compound & space group & case & theory & remark & result \\
\hline
LiNb3O8 & P21/c & holes & r2SCAN + spin-orbit coupling & The holes are so heavy that they may hop rather than move in bands, which the calculation assumes & peak thermoelectric power factor per relaxation time at room temperature 7.1 ×10¹⁰ W/(m K² s); peak thermoelectric power factor per relaxation time at 600 K 8.1 ×10¹⁰ W/(m K² s) \\
Ba$_{4}$Zr$_{3}$O$_{10}$ & I4/mmm & conduction electrons & r2SCAN + spin-orbit coupling & - & (PF/τ)_max (300 K, abs(S) ≥ 100 μV/K) 6.2 ×10¹⁰ W/(m K² s) \\
BaCaGaF7 & P2/c & holes & r2SCAN + spin-orbit coupling & The holes are so heavy that they may hop rather than move in bands, which the calculation assumes & peak thermoelectric power factor per relaxation time at room temperature 1.5 ×10¹⁰ W/(m K² s); peak thermoelectric power factor per relaxation time at 600 K 1.2 ×10¹⁰ W/(m K² s); peak thermoelectric power factor per relaxation time at 900 K 1.8 ×10¹⁰ W/(m K² s) \\
InS & P6$_{3}$/mmc & hole carriers & HSE06 + spin-orbit coupling & - & peak thermoelectric power factor per relaxation time at 900 K 27 ×10¹⁰ W/(m K² s) \\
NaZn(CO$_{3}$)(OH) & Pc & hole carriers & r2SCAN + spin-orbit coupling & - & peak thermoelectric power factor per relaxation time at room temperature 16 ×10¹⁰ W/(m K² s) \\
CdAl$_{4}$As$_{4}$S & R3m & hole carriers & r2SCAN + spin-orbit coupling & - & peak thermoelectric power factor per relaxation time at 600 K 16 ×10¹⁰ W/(m K² s); peak thermoelectric power factor per relaxation time at 900 K 33 ×10¹⁰ W/(m K² s) \\
rhombohedral Sb$_{2}$Te$_{3}$ & R$\bar{3}$m & conduction electrons & HSE06 + spin-orbit coupling & - & (PF/τ)_max (300 K, abs(S) ≥ 100 μV/K) 2.9 ×10¹⁰ W/(m K² s) \\
Bi4In2S9 & P-3c1 & electrons & r2SCAN + spin-orbit coupling & The undoped crystal's own electrons and holes change the coefficient by 10 μV/K or more up to 10¹⁹ per cm³ at 900 K, and the second set's often at heavier doping and lower temperature too. Those values hang on the gap, and on giving electrons and holes the same relaxation time. r2SCAN usually makes a gap too narrow. HSE06 gives these bands a gap of 0.86 eV & (PF/τ)_max (300 K, abs(S) ≥ 100 μV/K) 2.7 ×10¹⁰ W/(m K² s); (PF/τ)_max (600 K, abs(S) ≥ 100 μV/K) 10 ×10¹⁰ W/(m K² s) \\
TlBe$_{2}$F$_{5}$ & C2/c & conduction electrons & r2SCAN + spin-orbit coupling & - & peak thermoelectric power factor per relaxation time at 900 K 17 ×10¹⁰ W/(m K² s) \\
CsNaSe & P4/nmm & conduction electrons & HSE06 + spin-orbit coupling & - & peak thermoelectric power factor per relaxation time at 600 K 8.5 ×10¹⁰ W/(m K² s); peak thermoelectric power factor per relaxation time at 900 K 18 ×10¹⁰ W/(m K² s) \\
KLiBeF$_{4}$ & P6$_{3}$ & hole carriers & r2SCAN + spin-orbit coupling & The holes are so heavy that they may hop rather than move in bands, which the calculation assumes & peak thermoelectric power factor per relaxation time at 600 K 11 ×10¹⁰ W/(m K² s); peak thermoelectric power factor per relaxation time at 900 K 10 ×10¹⁰ W/(m K² s) \\
Ag$_{2}$TiO$_{3}$ & C2/c & hole carriers & HSE06 + spin-orbit coupling & - & peak thermoelectric power factor per relaxation time at 600 K 15 ×10¹⁰ W/(m K² s); peak thermoelectric power factor per relaxation time at 900 K 17 ×10¹⁰ W/(m K² s) \\
ordered BaSr$_{1.5}$Ca$_{0.5}$MgSi$_{2}$O$_{8}$ & Pm & conduction electrons & r2SCAN + spin-orbit coupling & - & (PF/τ)_max (900 K, abs(S) ≥ 100 μV/K) 17 ×10¹⁰ W/(m K² s) \\
Ba$_{3}$Bi$_{2}$Te$_{2}$S$_{4}$ & R$\bar{3}$m & hole carriers & HSE06 + spin-orbit coupling & - & peak thermoelectric power factor per relaxation time at room temperature 1.9 ×10¹⁰ W/(m K² s); peak thermoelectric power factor per relaxation time at 600 K 3.3 ×10¹⁰ W/(m K² s); peak thermoelectric power factor per relaxation time at 900 K 4.2 ×10¹⁰ W/(m K² s) \\
Sb$_{2}$Se$_{3}$ & P2$_{1}$/m & conduction electrons & HSE06 + spin-orbit coupling & - & peak thermoelectric power factor per relaxation time at 900 K 40 ×10¹⁰ W/(m K² s) \\
ordered Hg$_{0.25}$Zn$_{0.75}$O & Pmn2$_{1}$ & hole carriers & HSE06 + spin-orbit coupling & - & peak thermoelectric power factor per relaxation time at room temperature 10 ×10¹⁰ W/(m K² s); peak thermoelectric power factor per relaxation time at 600 K 31 ×10¹⁰ W/(m K² s); peak thermoelectric power factor per relaxation time at 900 K 47 ×10¹⁰ W/(m K² s) \\